| compound | case | theory | remark | result |
|---|---|---|---|---|
| gaseous ScH2(NH2)⁻ | doublet, anion of: amidodihydridoscandium | ωB97X-D3(BJ) | - | Hirshfeld charge on the Sc atom -0.05 e; Hirshfeld charge on each lone H on the central Sc -0.30 e; Hirshfeld charge on the amido ligand -0.35 e; Hirshfeld spin population on the Sc atom 0.96; Hirshfeld spin population on each lone H on the central Sc 0.01; Hirshfeld spin population on the amido ligand 0.02 |
| gaseous Sc(OH)3 | name: trihydroxoscandium | ωB97X-D3(BJ) | - | Hirshfeld charge on the Sc atom 0.85 e; Hirshfeld charge on each hydroxo ligand -0.28 e |
| gaseous Sc(OMe)3⁻ | doublet, anion of: trimethoxoscandium | ωB97X-D3(BJ) | - | Hirshfeld charge on the Sc atom 0.19 e; Hirshfeld charge on each methoxo ligand -0.40 e; Hirshfeld spin population on the Sc atom 0.92; Hirshfeld spin population on each methoxo ligand 0.03 |
| gaseous Sc(NH2)3⁻ | doublet, anion of: triamidoscandium | ωB97X-D3(BJ) | the ion is at best metastable | Hirshfeld charge on the Sc atom 0.05 e; Hirshfeld charge on each amido ligand -0.35 e; Hirshfeld spin population on the Sc atom 0.90; Hirshfeld spin population on each amido ligand 0.03 |